Within hybrid DFT (HSE06), BiMnO2F (space group Cc) is found to have a mean altermagnetic splitting in HSE06 of 0.062 eV. Within a test of r2SCAN+U's magnetic order (no splitting calculated), Li2CrNbV2O8 (space group C2/c) (remark: not an altermagnet, but too close in energy to one to be ranked) is found to have a mean altermagnetic splitting in HSE06 of 0.000 eV.